rhombohedral Mg$_2$ZnRuO$_6$ (space group R3, rhombohedral)
functional: HSE06 hybrid DFT
theoretical bandgap energy: 0.65 eV

Tl2PbO4 (space group Fd-3m)
functional: HSE06 hybrid DFT
theoretical bandgap energy: 2.11 eV

orthorhombic Be$_4$H$_7$Br (space group Pmn2$_1$, orthorhombic)
functional: HSE06 hybrid DFT
theoretical bandgap energy: 6.43 eV

Eu3TaO6 (space group R-3)
functional: HSE06 hybrid DFT
theoretical bandgap energy: 0.00 eV

orthorhombic Rb$_3$In$_2$Sb$_3$ (space group Cmcm, orthorhombic)
functional: r2SCAN+rVV10
theoretical bandgap energy: 0.23 eV

Y4PdC2 (space group Cmcm)
functional: r2SCAN meta-GGA
theoretical bandgap energy: 0.00 eV

tetragonal FeGeAsO (space group P4/nmm, tetragonal)
functional: HSE06 hybrid DFT
theoretical bandgap energy: 0.00 eV

trigonal TiNbN (space group P3m1, trigonal)
functional: HSE06 hybrid DFT
theoretical bandgap energy: 0.00 eV

monoclinic Ca$_2$VF$_8$ (space group C2/m, monoclinic)
functional: HSE06 hybrid DFT
theoretical bandgap energy: 3.66 eV

tetragonal PuSbOSe$_2$ (space group P4/nmm, tetragonal)
functional: r2SCAN+rVV10
theoretical bandgap energy: 0.00 eV

orthorhombic CeZn$_3$ (space group Pnma, orthorhombic)
functional: r2SCAN meta-GGA
theoretical bandgap energy: 0.00 eV

monoclinic C$_{18}$H$_{14}$N$_4$S$_3$ (space group C2/c, monoclinic)
functional: HSE06 hybrid DFT
theoretical bandgap energy: 2.38 eV

FrAtBr2 (space group R-3m)
functional: HSE06 hybrid DFT
theoretical bandgap energy: 2.59 eV

monoclinic CaLaFeMoO$_6$ (space group Pc, monoclinic)
functional: HSE06 hybrid DFT
theoretical bandgap energy: 1.17 eV

orthorhombic MgAuO$_2$ (space group Cmmm, orthorhombic)
functional: HSE06 hybrid DFT
theoretical bandgap energy: 0.38 eV

trigonal Ca$_{10}$(O$_2$)(PO$_4$)$_6$ (space group P$\bar{3}$, trigonal)
functional: HSE06 hybrid DFT
theoretical bandgap energy: 5.09 eV

CeI2Br6 (space group C2/c)
functional: r2SCAN+rVV10
theoretical bandgap energy: 0.26 eV

hexagonal DyZn$_3$P$_3$ (space group P6$_3$/mmc, hexagonal)
functional: HSE06 hybrid DFT
remark: 4f levels left out
theoretical bandgap energy: 0.76 eV

shimazakiite-4O (calcium pyroborate)
functional: HSE06 hybrid DFT
theoretical bandgap energy: 6.55 eV

orthorhombic InPuO$_4$ (space group Cmmm, orthorhombic)
functional: r2SCAN+U
theoretical bandgap energy: 1.20 eV

orthorhombic BiGaO$_3$ (space group Pmc2$_1$, orthorhombic)
functional: HSE06 hybrid DFT
theoretical bandgap energy: 3.65 eV

monoclinic C$_3$H$_9$Br$_3$P$_2$ (space group P2$_1$/c, monoclinic)
functional: HSE06 hybrid DFT
theoretical bandgap energy: 3.46 eV

triclinic C$_{40}$H$_{24}$CuN$_6$O$_6$ (space group P$\bar{1}$, triclinic)
functional: HSE06 hybrid DFT
theoretical bandgap energy: 3.00 eV

Cs2Zr(AsO4)2 (space group P-3)
functional: HSE06 hybrid DFT
theoretical bandgap energy: 6.09 eV